## CuAgF3(001) slab (space group Pnma, No. 62), film 11.0 angstroms in thickness
PBEsol+DMFT results
largest lasting moment of a d shell in the paramagnet: 0.964 μB
largest instantaneous moment of a d shell: 0.984 μB